Task: estimate the r²SCAN result for an O atom (bonded to 3 In and 1 Ga; 3.79 Å from the defect) at interstitial H (charge -1; as a hydroxyl; nearest metals Ga at 2.3 Å, In at 2.4 Å, Zn at 2.7 Å, In at 2.7 Å and Zn at 2.8 Å) in amorphous In-Ga-Zn-O (In:Ga:Zn = 2:1:2) (remark: not checked against measurements; a learned potential made the glass; it may ionize in a larger cell; metals trap two of the electrons, and in HSE06 such forms are almost never as stable as charge +1; without the cell's charged background, about 0.2 eV higher per unit of positive charge; with the core hole its sign may differ).
Answer: ΔEB(O 1s, initial state) with respect to the pristine-film O average 0.01 eV and initial-state contribution to the O 1s binding energy shift, referenced to the same atom with no defect present -0.15 eV

Task: estimate the GGA-PBEsol result for Co/1T-SnS2 monolayer (single adatom) (remark: the same calculation in r2SCAN+rVV10 missed its lab check on barriers).
Answer: lowest hopping diffusion barrier 1.544 eV

Q: What does a collision-limit estimate on r2SCAN-D4//PBE0-D3(BJ) give for the gas-phase reaction BMe2(nBu) → BMe2 + nBu (remark: not checked against measurements)?
A: The maximum possible log10 k∞ at 200 °C, k∞ in s⁻¹ is -22.3, the maximum possible log10 k∞ at 300 °C, k∞ in s⁻¹ is -14.9 and the maximum possible log10 k∞ at 400 °C, k∞ in s⁻¹ is -9.7.

Q: What does rev-vdW-DF2 give for SiMe3F adsorbed on bare Ru(0001) (intact molecule, surface coverage 0.99 nm^-2) (remark: at best metastable, as a reacted form is lower in r2SCAN+rVV10)?
A: The shortest interfacial F-Ru bond, adsorbate F to substrate Ru is 2.43 Å.